Simulation summary

Task: estimate the PBEsol result for HfV2N in P4/nmm (lattice parameters set to HfTa2N values).
Answer: electronic density of states near the Fermi level (within about 0.2 eV) 0.933 states/eV per atom and spin polarization near the Fermi level 4.61 %

Task: estimate the PBEsol+D3 result for Al2Se2S in Cm (remark: doubtful).
Answer: electron effective mass 0.38 m_0